First-principles data

bare Ru(0001), tricarbonyl(trimethylenemethane)ruthenium adsorbed on a full inhibitor layer of 1,3-diisopropylimidazol-2-ylidene (bound by IiPr → C9H15N2* + ½ H2; 1.9 per nm²), less one molecule per cell,, 1.57 nm² cell, gas at 10 Pa by transition-state theory on rev-vdW-DF2//r2SCAN+rVV10 (remark: not checked against measurements; with estimated vibrations) → log10 of the equilibrium fractional coverage by the intact molecule, ignoring reactions (250 °C) 0.0
amorphous HfO2 with 6.7 × 10¹⁴ F atoms/cm², HfCl4 adsorbed, 10 Pa gas pressure, 1.19 nm² cell by transition-state theory on r2SCAN+rVV10 (remark: not checked against measurements; includes a rearrangement of the surface; one patch of a glass that a learned potential made; the slab has a lower form) → log10 of the equilibrium fractional coverage by the intact molecule, ignoring reactions (250 °C) 0.0